First-principles data

r2SCAN+rVV10 run on UNpO2F4 in Pmc2_1 finished: crystal density = 10.08 g/cm³, ΔE vs. competing phases = 46 meV atom⁻¹, energy of cohesion = 6.40 eV atom⁻¹
r2SCAN run on YMn2P2 in I4/mmm finished: crystal density = 5.38 g/cm³, energy of cohesion = 4.40 eV atom⁻¹, total DOS at the Fermi energy = 0.541 per eV per atom
r2SCAN run on NaBiCu2O4 in P4/nmm finished: crystal density = 6.38 g/cm³, ΔE vs. competing phases = 27 meV atom⁻¹, energy of cohesion = 3.91 eV atom⁻¹
r2SCAN+rVV10 run on KZnAs in P6_3/mmc finished: crystal density = 3.87 g/cm³, ΔE vs. competing phases = -100 meV atom⁻¹, energy of cohesion = 2.48 eV atom⁻¹
r2SCAN+rVV10 run on Cs2VCl4F2 in C2/m finished: crystal density = 3.35 g/cm³, ΔE vs. competing phases = -5 meV atom⁻¹, energy of cohesion = 3.92 eV atom⁻¹
r2SCAN+U run on CeHf2O6 in I4/mmm finished: crystal density = 9.41 g/cm³, ΔE vs. competing phases = 104 meV atom⁻¹
r2SCAN+U run on SrDyV2O6 in P-1 finished: crystal density = 6.54 g/cm³
r2SCAN run on Tl2HgSnSe4 in I-42m finished: crystal density = 7.47 g/cm³, ΔE vs. competing phases = -9 meV atom⁻¹, energy of cohesion = 2.69 eV atom⁻¹; vs lab value: density = 7.7871 g/cm³ (tetragonal, X-ray density)
r2SCAN+rVV10 run on IrTe6Br3 in R-3c finished: crystal density = 6.42 g/cm³, ΔE vs. competing phases = -34 meV atom⁻¹, energy of cohesion = 3.03 eV atom⁻¹
PBE run on Cs2OsO2Cl4 in C2/m finished: crystal density = 3.74 g/cm³, ΔE vs. competing phases = 11 meV atom⁻¹, energy of cohesion = 3.78 eV atom⁻¹
r2SCAN run on ThPtC6 in P-3m1 finished: crystal density = 8.09 g/cm³, ΔE vs. competing phases = 91 meV atom⁻¹, energy of cohesion = 7.40 eV atom⁻¹, total DOS at the Fermi energy = 0.21 per eV per atom
r2SCAN+U run on CrSiO4 in I4_1md finished: crystal density = 4.64 g/cm³, ΔE vs. competing phases = 109 meV atom⁻¹, total DOS at the Fermi energy = 0.04 per eV per atom
r2SCAN run on Y3Rh in Pnma finished: crystal density = 5.63 g/cm³, ΔE vs. competing phases = -7 meV atom⁻¹, energy of cohesion = 4.97 eV atom⁻¹, total DOS at the Fermi energy = 0.91 per eV per atom
r2SCAN+U+rVV10 run on tungsten oxytrichloride (WOCl3) in P-42_1m finished: crystal density = 4.58 g/cm³, ΔE vs. competing phases = -25 meV atom⁻¹
PBE run on UMgRu2 in Fm-3m finished: crystal density = 11.16 g/cm³, energy of cohesion = 5.50 eV atom⁻¹, total DOS at the Fermi energy = 1.91 per eV per atom
r2SCAN run on potassium lutetium tetrafluoride (KLuF4) in I4_1/amd finished: crystal density = 5.53 g/cm³, ΔE vs. competing phases = 63 meV atom⁻¹, energy of cohesion = 5.33 eV atom⁻¹; vs lab value: KLuF4 (phase not stated): density = 5.2 g/cm³
r2SCAN run on Cu2MgSiS4 in Pmn2_1 finished: crystal density = 3.43 g/cm³, ΔE vs. competing phases = 2 meV atom⁻¹, energy of cohesion = 4.09 eV atom⁻¹; vs lab value: density = 3.392 g/cm³ (orthorhombic, from X-ray cell)
rev-vdW-DF2 run on Cs2GaSbBr6 in R-3 finished: crystal density = 4.22 g/cm³, ΔE vs. competing phases = 53 meV atom⁻¹
PBE run on HfIrSi in P2_13 finished: crystal density = 12.19 g/cm³, ΔE vs. competing phases = 386 meV atom⁻¹, energy of cohesion = 6.79 eV atom⁻¹, total DOS at the Fermi energy = 0.40 per eV per atom
r2SCAN+rVV10 run on sanguite (potassium copper trichloride) finished: crystal density = 3.00 g/cm³, ΔE vs. competing phases = -19 meV atom⁻¹, energy of cohesion = 3.22 eV atom⁻¹; vs lab value: density = 2.86 g/cm³ (monoclinic)
r2SCAN run on KSr2BiTe4 in P4/mmm finished: crystal density = 5.30 g/cm³, ΔE vs. competing phases = 149 meV atom⁻¹, energy of cohesion = 3.22 eV atom⁻¹, total DOS at the Fermi energy = 0.21 per eV per atom
r2SCAN+U run on Sr2MnGaO5 in P4/nmm finished: crystal density = 5.47 g/cm³, ΔE vs. competing phases = 78 meV atom⁻¹
r2SCAN run on ZrBeP in P6_3/mmc finished: crystal density = 5.30 g/cm³, ΔE vs. competing phases = 164 meV atom⁻¹, energy of cohesion = 5.18 eV atom⁻¹, total DOS at the Fermi energy = 0.47 per eV per atom
r2SCAN+rVV10 run on potassium hexaiodotechnetate(IV) (K2TcI6) in P2_1/c finished: crystal density = 4.53 g/cm³, ΔE vs. competing phases = -29 meV atom⁻¹, energy of cohesion = 2.81 eV atom⁻¹